DFT results

Within r2SCAN, the (11-20) surface of Ti2InN [R3m] (4.6 Å film) is found to have an average DOS within approximately ±0.2 eV of the Fermi level of 0.448 states/eV per atom.

Within r2SCAN, LaYBi [I4/mmm] is found to have an average DOS within approximately ±0.2 eV of the Fermi level of 0.976 states/eV per atom.